{"compound": "monoclinic HfO2(-111) hydroxylated to 2.3 OH/nm² at terminal sites and 2.3 OH/nm² at bridging sites", "system": "reaction O-H* + MoCl5 → O-MoCl4* + HCl (with that O pulled off the surface), in-plane cell area 1.31 nm²", "method": "r²SCAN+rVV10", "remark": "this method missed its lab check on barriers; a lower path may exist; includes a rearrangement of the surface; other bonds change too", "activation energy E_a referenced to the adsorbed state [eV]": 1.20}
{"compound": "bare (110) face of tungsten", "system": "reaction Hf(NMe2)4 → Hf(NMe2)3* + NMe2* (Hf(NMe2)4 = tetrakis(dimethylamido)hafnium) at a full inhibitor layer of (dimethylamino)dimethyl(octyl)silane (bound by SiMe2(nOct)(NMe2) → SiC11H26N* + CH3*; 1.3 per nm²), in-plane cell area 1.48 nm²", "method": "optB88-vdW//r²SCAN+rVV10", "remark": "not checked against measurements; an unconfirmed saddle; its electronic state is in doubt; the inhibitors move aside, over an unknown barrier", "activation energy E_a referenced to the adsorbed state [eV]": 2.09}
{"compound": "amorphous TiO2 (4.1 OH nm⁻²) after the ligand exchange O-H* + RuCpEt(CO)2 → O-Ru(C5H5)(CO)2* + C2H6", "system": "reaction Ru(C5H5)(CO)2* + H2 → RuH(C5H5)(CO)2* + H* (with that H on an atom that held the fragment), in-plane cell area 1.46 nm²", "method": "r²SCAN+rVV10", "remark": "not checked against measurements; one patch of a glass that a learned potential made", "activation energy E_a referenced to the adsorbed state [eV]": 1.31, "transition-state energy relative to the separated reactants [eV]": 1.22}
{"compound": "amorphous MoO3 with 4.1 OH per nm² (a model of molybdenum's native oxide)", "system": "reaction [C5H4N]H* + HfCl4 → [C5H4N]HfCl3* + HCl at a full inhibitor layer of pyridine (bound by pyridine → C5H4N* + H*; 2.0 per nm²), 1.46 nm² cell", "method": "rev-vdW-DF2//r²SCAN+rVV10", "remark": "not checked against measurements; from a constrained structure, not a true saddle; its electronic state is in doubt; one patch of a glass that a learned potential made", "activation energy E_a referenced to the adsorbed state [eV]": 1.96}
{"compound": "Ru(0001), with a full layer of H in fcc hollows", "system": "reaction Ru(tmm)(CO)3 → C7H5O3Ru* + H* (by C-H scission; Ru(tmm)(CO)3 = tricarbonyl(trimethylenemethane)ruthenium), 1.01 nm² cell", "method": "r²SCAN+rVV10", "remark": "this method missed its lab check on barriers", "activation energy E_a referenced to the adsorbed state [eV]": 1.99, "transition-state energy relative to the separated reactants [eV]": 1.46}
{"compound": "β-Si3N4(0001) surface terminated with 6.0 Si-H and 6.0 NH groups per nm²", "system": "reaction Si-H* + MoF6 → Si-F* + MoHF5, in-plane cell area 1.50 nm²", "method": "HSE06-D3(BJ)//r²SCAN+rVV10", "remark": "r2SCAN+rVV10 missed its lab check on barriers; includes a rearrangement of the surface; the adsorbed molecule has a nearly broken bond", "activation energy E_a referenced to the adsorbed state [eV]": 3.03}
{"compound": "AlN(0001), with NH2 on three in four of the top Al atoms and NH3 on the rest, carrying the product of Ru(PhEt)(Et-chd) → Ru(PhEt)* + Et-chd", "system": "reaction Ru(PhEt)* + H2 → Ru(H2)* + PhEt (with the co-reactant's H-H bond parted), in-plane cell area 1.00 nm²", "method": "rev-vdW-DF2//r²SCAN+rVV10", "remark": "not checked against measurements; a higher saddle may lie on the way; a lower path may exist; includes a rearrangement of the surface; the polar slab has an unscreened field; the precursor's own reaction is doubtful", "activation energy E_a referenced to the adsorbed state [eV]": 0.95}
{"compound": "θ-TaN(0001) with every next-layer N site taken by NH", "system": "reaction N-H* + MoF6 → N-MoF5* + HF, in-plane cell area 0.89 nm²", "method": "rev-vdW-DF2//r²SCAN+rVV10", "remark": "r2SCAN+rVV10 missed its lab check on barriers; includes a rearrangement of the surface; its electronic state is in doubt", "activation energy E_a referenced to the adsorbed state [eV]": 1.16}
{"compound": "bare (111) face of copper", "system": "reaction Al(iBu)3 → Al(iBu)2* + iBu* (Al(iBu)3 = triisobutylaluminium), in-plane cell area 1.48 nm²", "method": "RPBE//r²SCAN+rVV10", "remark": "r2SCAN+rVV10 missed its lab check on barriers", "activation energy E_a referenced to the adsorbed state [eV]": 0.18, "transition-state energy relative to the separated reactants [eV]": 1.22}
{"compound": "a-Ta2O5 at 4.7 OH nm⁻² with surface-bound O-Ru(EtCp)* from the Ru(EtCp)(pyrrolyl) + O-H* ligand-exchange step with pyrrole elimination", "system": "reaction Ru(EtCp)* + H2 → RuH* + EtCpH, in-plane cell area 1.27 nm²", "method": "optB88-vdW//r²SCAN+rVV10", "remark": "not checked against measurements; a lower path may exist; one patch of a glass that a learned potential made; the slab has a lower form", "activation energy E_a referenced to the adsorbed state [eV]": 1.17, "transition-state energy relative to the separated reactants [eV]": 0.87}
{"compound": "bare Pt(111)", "system": "reaction C4H7O* + H2O → butanal + OH* at a full inhibitor layer of butanal (bound by butanal → C4H7O* + ½ H2; 5.4 per nm²), 1.67 nm² cell", "method": "rev-vdW-DF2//r²SCAN+rVV10", "remark": "r2SCAN+rVV10 missed its lab check on layers' densities and losses", "activation energy E_a referenced to the adsorbed state [eV]": 1.63, "transition-state energy relative to the separated reactants [eV]": 1.55, "ΔE_r for forming the adsorbed products from the non-interacting reactants [eV]": 0.98}
{"compound": "TiN(111) slab with NH groups filling all the positions that would continue the N sublattice", "system": "reaction MoF6 → MoF5* + F*, in-plane cell area 0.93 nm²", "method": "r²SCAN+rVV10", "remark": "this method missed its lab check on barriers; a structure isn't fully relaxed; crowded by its periodic images; the adsorbed molecule is an ion", "activation energy E_a referenced to the adsorbed state [eV]": 1.12}